Simulation summary

| Compound | Space group | System | Method | Remark | γ_surf [J/m²] |
|---|---|---|---|---|---|
| La12Ni6Zn | Im-3 | (211) surface, no spin | r2SCAN | - | 0.86 |
| Rb₂Te₅(110) surface | C2/m, no. 12 | - | r2SCAN | - | 0.14 |
| Mg2Au | I4/mcm | (321) surface | r2SCAN | - | 0.93 |
| Bi2MgO5 | Pbca | (010) surface | r2SCAN | - | 0.64 |
| spinel CoCr₂O₄(311) surface | - | - | r2SCAN | may be polar | 1.90 |
| Nb₆Co₁₆Si₇(100) surface | Fm-3m, no. 225 | - | r2SCAN | - | 2.77 |
| Cs2PSe5 | P-1 | (110) surface | r²SCAN+rVV10 | - | 0.20 |
| AgIn₂AsSe₂(001) surface | I-4m2, no. 119 | - | r2SCAN | - | 0.21 |
| La₂ZnSb₄(110) surface | P-4m2, no. 115 | - | r2SCAN | - | 0.67 |
| Ho₂RuZn₃(10-11) surface | R-3m, no. 166 | - | r2SCAN | - | 1.42 |
| NiInSb | F-43m | (210) surface, no spin | r²SCAN+rVV10 | - | 0.95 |
| La₃ZnGe₃(001) surface | Imm2, no. 44 | - | r2SCAN | - | 0.63 |